Simulation summary

| crystal | space group | theory | result |
|---|---|---|---|
| Ba3TeS2 | P-3m1, #164 | G₀W₀@r2SCAN | calculated band gap by G0W0 3.02 eV |
| (0001) Zr2GaC surface | P63/mmc, #194 | DFT (r2SCAN) | surface energy 2.02 J/m² |